Within HSEsol, C15 ZrCr2 (space group Fd-3m) is found to have an isotropic shear modulus of 44.7 GPa, an effective isotropic Young modulus Y of 116 GPa and an orientation-averaged Poisson's ratio of 0.293.
In the lab, Au2Lu (I4/mmm) shows a = 3.623, c = 8.875 Å (MoSi2 type). Within B3LYP, Au₂Lu (space group I4/mmm, No. 139) is found to have a unit-cell parameter a of 3.732 Å and a lattice parameter c of 9.082 Å.